orthorhombic CsMgH3 by r²SCAN => ΔE_f -0.34 eV per atom
Ca2RhPt3Sn4 [#115] by r²SCAN => color coordinate L* 82, redness (a*) 0.00, CIE 1976 b* coordinate 16, chroma (C*_ab) 16
Hf2V3Ge [P63/mmc] by r²SCAN => color coordinate L* 77, redness (a*) 2, CIE 1976 b* coordinate 1, chroma (C*_ab) 3
K3Cr4O12(PO4) [#9] by r²SCAN => energy above the convex hull 18 meV per atom, E_coh 4.72 eV per atom, density 2.61 g/cc
La2ZrIr4Ga3 [#115] by r²SCAN => color coordinate L* 75, redness (a*) 1, CIE 1976 b* coordinate -1, chroma (C*_ab) 1
C4H4N6S2 [#15] by r2SCAN+rVV10 => ⟨q_Bader⟩(C) 0.99 e, ⟨q_Bader⟩(H) 0.35 e, ⟨q_Bader⟩(N) -0.95 e, ⟨q_Bader⟩(S) 0.15 e
CsHg2InBr4 [#1] by r2SCAN+rVV10 => hole effective mass at 10° from the normal to the bc plane 0.84 m_0, hole effective mass at 14° from the c* axis 3.0 m_0, m_h* (12° from b) 12 m_0
SrPdP [#198] by r²SCAN => number of 4d electrons per palladium atom in filled states 9.3, band center ε_4d − E_F of occupied Pd states -3.57 eV, number of 3p electrons per phosphorus atom in filled states 4.2, band center ε_3p − E_F of occupied P states -3.29 eV
Y2Ir4AlSi3 [#115] by r²SCAN => average volume of yttrium atoms by Bader partitioning 14.4 Å³, average volume of iridium atoms by Bader partitioning 25.1 Å³, average volume of aluminum atoms by Bader partitioning 5.8 Å³, average volume of silicon atoms by Bader partitioning 11.0 Å³
Ca3Mg4Ge4 [#71] by r²SCAN => bulk elastic modulus 53 GPa
Ti2RhZn [#123] by r²SCAN => DOS at the Fermi level 0.79 per eV per atom
BaCa3Si10O6N12 [#1] by r²SCAN => energy offset between the first and second valence bands 0.37 eV
IrPtSn2 [#164] by r²SCAN => reflectance at 450 nm 45 %, reflectance at 550 nm 54 %, reflectance at 633 nm 57 %, reflectance at 650 nm 58 %
BaRhPuS3 [#63] by r²SCAN => average volume of barium atoms by Bader partitioning 25.7 Å³, average volume of rhodium atoms by Bader partitioning 18.4 Å³, average volume of plutonium atoms by Bader partitioning 18.6 Å³, average volume of sulfur atoms by Bader partitioning 25.2 Å³
NdNi2P2 [#139] by r²SCAN => color coordinate L* 74, redness (a*) -1, CIE 1976 b* coordinate 6, chroma (C*_ab) 7
Ag7Zn5 [#12] by r²SCAN => atomic volume 15.9 Å³ per atom